Calculated properties

amorphous Si3N4 with 4.3 NH2 and 4.3 NH per nm², reaction N-H* + Ru(C6H6)(chd) → N-Ru(C6H6)(chd·H)* (Ru(C6H6)(chd) = (benzene)(1,3-cyclohexadiene)ruthenium) at a full inhibitor layer of acetylacetone (enol) (bound by Hacac + NH2* → C5H7O2* + NH3; 3.4 per nm²), less one molecule per cell,, 1.16 nm² cell, gas at 10 Pa; transition-state theory on rev-vdW-DF2//r2SCAN+rVV10 (remark: not checked against measurements; a spectator ligand has slipped on or left its metal; an unconfirmed saddle; its edge-sharing tetrahedra may be unusually reactive; one patch of a glass that a learned potential made; the product can fall back, so it assumes a further step that takes 1 s; the slab has a lower form; with estimated vibrations); log10(net TOF / s⁻¹) at 150 °C, without competing reactions: -33.0; log10(net TOF / s⁻¹) at 250 °C, without competing reactions: -29.6; log10(net TOF / s⁻¹) at 350 °C, without competing reactions: -27.3
a-SiO2 (4.1 OH/nm²), reaction O-H* + HfI4 → O-HfI3* + HI at a full inhibitor layer of trimethoxy(propyl)silane (bound by Si(nPr)(OMe)3 + H* → SiC5H13O2* + CH4O; 2.8 per nm²), less one molecule per cell,, in-plane cell area 1.45 nm², pressure of the gas 10 Pa; transition-state theory on r2SCAN+rVV10 (remark: not checked against measurements; one patch of a glass that a learned potential made; the slab has a lower form; with estimated vibrations); log10(net TOF / s⁻¹) at 150 °C, without competing reactions: 4.0; log10(net TOF / s⁻¹) at 250 °C, without competing reactions: 3.9; log10(net TOF / s⁻¹) at 350 °C, without competing reactions: 3.9